First-principles data

1. chromium(III) nitride (P6₃/mmc, no. 194): DFT (PBE) density of electronic states g(E) within roughly 0.4 eV on either side of the Fermi level 0.599 states/eV per atom
2. Cu3Se2 (P4mm): DFT (r2SCAN) density of electronic states g(E) within roughly 0.4 eV on either side of the Fermi level 0.466 states/eV per atom
3. TaNbMo₂As₄ (P1̄, no. 2), (2+2) SL: DFT (PBE) density of electronic states g(E) within roughly 0.4 eV on either side of the Fermi level 0.561 states/eV per atom
4. RuPtNi₂Si₂Ge₂ (P1, no. 1), (2+2) SL: DFT (LDA) density of electronic states g(E) within roughly 0.4 eV on either side of the Fermi level 0.287 states/eV per atom